Computed values

[ωB97X-D3(BJ)] gaseous CrF4⁻, quartet, anion of: chromium tetrafluoride: shortest Cr-F distance (center to ligand) = 1.795 Å, longest Cr-F distance (center to ligand) = 1.854 Å, smallest F-Cr-F angle = 102 degrees, largest F-Cr-F angle = 135 degrees